PBEsol + Boltzmann transport with a constant mean free path predicts that Mg2Au (space group Pnma) (r²SCAN meta-GGA geometry, axes labelled c, a, b from longest to shortest) (remark: not checked against measurements) has a transverse orbital magnetoresistance Δρ/ρ (averaged over three axes, with field times mean free path at 100 T nm) of 4.1 %, a transverse orbital magnetoresistance Δρ/ρ (averaged over three axes, with field times mean free path at 1000 T nm) of 68 %, a longitudinal orbital magnetoresistance Δρ/ρ (averaged over three axes, with field times mean free path at 100 T nm) of 2.4 % and a longitudinal orbital magnetoresistance Δρ/ρ (averaged over three axes, with field times mean free path at 1000 T nm) of 34 %.
HSE06 + Boltzmann transport with a constant mean free path gives RhGe (space group Pnma) (r2SCAN structure, axes b < a < c) (remark: not checked against measurements) a transverse orbital magnetoresistance Δρ/ρ (averaged over three axes, with field times mean free path at 100 T nm) of 1.4 %, a transverse orbital magnetoresistance Δρ/ρ (averaged over three axes, with field times mean free path at 1000 T nm) of 38 %, a longitudinal orbital magnetoresistance Δρ/ρ (averaged over three axes, with field times mean free path at 100 T nm) of 1.1 % and a longitudinal orbital magnetoresistance Δρ/ρ (averaged over three axes, with field times mean free path at 1000 T nm) of 32 %.